First-principles data

Sr2LaPd (P4/nmm); r2SCAN; density of states at the Fermi energy: 0.72 per eV per atom
Ca2Au2Sn3 (C2/m, #12); r2SCAN; density of states at the Fermi energy: 0.47 per eV per atom
Y4CuSe2S (P2/m); r2SCAN; density of states at the Fermi energy: 0.61 per eV per atom
Ba2Pt2Ga (C2/c, #15); r2SCAN; density of states at the Fermi energy: 0.21 per eV per atom
V3Ru2Pt3 (Immm); r2SCAN; density of states at the Fermi energy: 0.80 per eV per atom
ZrPdP (P-62m); r2SCAN; density of states at the Fermi energy: 0.68 per eV per atom
Ag4Ni2F9 (C2/c, #15); r2SCAN+U; density of states at the Fermi energy: 0.47 per eV per atom
Pd2CuGe (Cmcm, #63); r2SCAN; density of states at the Fermi energy: 0.49 per eV per atom
Hf2S3 (R-3); r2SCAN; density of states at the Fermi energy: 0.34 per eV per atom
Bi2In3S7 (Cmc2_1, #36); r2SCAN+rVV10; density of states at the Fermi energy: 0.29 per eV per atom
La2Ir2Ge2C (C2/m, #12); r2SCAN; density of states at the Fermi energy: 0.59 per eV per atom
Ba2MgCu3As4 (P-4m2, #115); r2SCAN; density of states at the Fermi energy: 0.15 per eV per atom
Star-of-David 1T-TaSe2 (P-1, #2); r2SCAN+rVV10; density of states at the Fermi energy: 0.18 per eV per atom
CrNiIr2 (I4/mmm); r2SCAN; density of states at the Fermi energy: 0.89 per eV per atom
K3Pd3As2 (R-3m, #166); r2SCAN+rVV10; density of states at the Fermi energy: 0.39 per eV per atom
HfRhPtIn (F-43m, #216); r2SCAN; density of states at the Fermi energy: 0.51 per eV per atom